DFT results

According to LAK on r2SCAN geometries, a Ga atom (neighbours O at 1.83, 1.87, 1.88 and 1.88 Å; nearest metal Ga at 2.92 Å; 4.43 Å from the defect) at an O vacancy (charge +1; the missing O was bonded to 2 In and 1 Zn; nearest metals In at 1.9 Å, In at 1.9 Å, Zn at 2.9 Å, Zn at 3.4 Å and Ga at 3.6 Å) in glassy InGaZnO4 (remark: not checked against measurements; a learned potential made the glass; the isotropic part lacks core polarization; this form is never the stable one in HSE06) has a ⁶⁹Ga Fermi-contact hyperfine constant of 20.3 MHz, a smallest-magnitude principal value of the ⁶⁹Ga hyperfine tensor of 17.4 MHz, an intermediate-magnitude principal value of the ⁶⁹Ga hyperfine tensor of 18.0 MHz and a largest-magnitude ⁶⁹Ga A-tensor principal component of 25.5 MHz.
According to r2SCAN, a Ga atom (neighbours O at 1.82, 1.88, 1.89 and 1.92 Å; nearest metal Ga at 3.15 Å; 4.19 Å from the defect) at an O vacancy (charge +1; the missing O was bonded to 3 Ga; nearest metals Ga at 1.8 Å, Ga at 1.8 Å, Ga at 2.8 Å, Ga at 3.1 Å and Ga at 3.6 Å) in glassy Ga2O3 (remark: not checked against measurements; a learned potential made the glass; this method's Ga and In couplings were 30 to 70% too small in two measured radicals; the isotropic part lacks core polarization; this form is never the stable one in HSE06) has a ⁶⁹Ga Fermi-contact hyperfine constant of 67.3 MHz, a smallest-magnitude principal value of the ⁶⁹Ga hyperfine tensor of 64.2 MHz, an intermediate-magnitude principal value of the ⁶⁹Ga hyperfine tensor of 64.3 MHz and a largest-magnitude ⁶⁹Ga A-tensor principal component of 73.3 MHz.
According to r2SCAN, a Ga atom (neighbours O at 1.87, 1.88, 1.98, 1.99 and 2.01 Å; nearest metal Ga at 2.71 Å; 4.67 Å from the defect) at an O vacancy holding one H (charge 0; as H on metal; the missing O was bonded to 3 Ga and 1 Zn; nearest metals Ga at 1.6 Å, Ga at 1.9 Å, Ga at 2.3 Å, Zn at 2.7 Å and Ga at 3.4 Å) in Ga-Zn-O in the amorphous phase (Ga:Zn at. ratio 5:1) (remark: not checked against measurements; a learned potential made the glass; this method's Ga and In couplings were 30 to 70% too small in two measured radicals; the isotropic part lacks core polarization; this form is never the stable one in HSE06) has a ⁶⁹Ga Fermi-contact hyperfine constant of 28.8 MHz, a smallest-magnitude principal value of the ⁶⁹Ga hyperfine tensor of 27.8 MHz, an intermediate-magnitude principal value of the ⁶⁹Ga hyperfine tensor of 27.9 MHz and a largest-magnitude ⁶⁹Ga A-tensor principal component of 30.7 MHz.